Computed values

When ordered PbSn0.5Ge0.5Cl4 (P2/m, No. 10) is calculated with DFT-PBEsol (remark: doubtful: the cell and its end members may not have kept one structure), the ΔE_mix vs. R-3m PbSnCl4 and R-3m PbGeCl4 is 2.500 meV/atom.